DFT results

[LAK on r2SCAN geometries] InGaZnO4 in the amorphous state, O vacancy (charge +1) (remark: not checked against measurements; a learned potential made the glass; such forms are almost never the stable ones; most sites may ionize in a larger cell; some sites ionize in HSE06): square root of the second central moment of the full In, Ga and H EPR hyperfine pattern (mean over 53 sites) = 182.8 mT, standard deviation σ of the entire electron paramagnetic resonance spectrum due to indium, gallium and hydrogen hyperfine splittings, smallest of 53 sites = 6.2 mT, second-moment width √M2 of the whole EPR spectrum from In, Ga and H hyperfine couplings (highest of 53 sites) = 492.4 mT, SD (1σ) of the rms width of the whole EPR hyperfine pattern (In, Ga and H nuclei, 53 sites) = 142.0 mT